{"compound": "Ga2Pt4ScTa", "space_group": "P-6m2", "system": "under 6 GPa pressure", "method": "HSE12s+SOC", "density of states within about 0.2 eV of the Fermi energy [states/eV per atom]": 0.329}
{"compound": "Ag2IrMo2Pt3", "space_group": "Pmm2", "system": "ε = -3% along [001], all other strain components zero", "method": "PBEsol", "density of states within about 0.2 eV of the Fermi energy [states/eV per atom]": 0.869, "E_strained − E_unstrained [meV per atom]": 17.22, "axial stress under uniaxial loading (tensile positive) [GPa]": -12.88}
{"compound": "MnNb3", "space_group": "P4/nmm", "method": "PBEsol", "remark": "not the ground state", "density of states within about 0.2 eV of the Fermi energy [states/eV per atom]": 1.264, "degree of spin polarisation around EF [%]": 23.00, "maximum local spin moment [μ_B]": 0.920}
{"compound": "gamma AlTi", "system": "+0.75% uniaxial deformation along [110]", "method": "LDA", "density of states within about 0.2 eV of the Fermi energy [states/eV per atom]": 0.917, "mean Fermi velocity ⟨vF⟩ [10⁵ m/s]": 3.651, "E_strained − E_unstrained [meV per atom]": 0.265, "axial stress under uniaxial loading (tensile positive) [GPa]": 0.800}
{"compound": "Ge2SiTi6", "space_group": "P-62m", "method": "SCAN", "density of states within about 0.2 eV of the Fermi energy [states/eV per atom]": 0.535}
{"compound": "As3Ti2Y", "space_group": "I4/mmm", "system": "lattice parameters set to YSc2As3 values", "method": "r2SCAN", "density of states within about 0.2 eV of the Fermi energy [states/eV per atom]": 0.933}
{"compound": "HfZr2In", "space_group": "P4/mmm", "method": "HSE06", "density of states within about 0.2 eV of the Fermi energy [states/eV per atom]": 0.633}
{"compound": "Al4CoMn3", "space_group": "P4/mmm", "method": "r2SCAN", "density of states within about 0.2 eV of the Fermi energy [states/eV per atom]": 0.431, "degree of spin polarisation around EF [%]": -31.09, "maximum local spin moment [μ_B]": 2.836}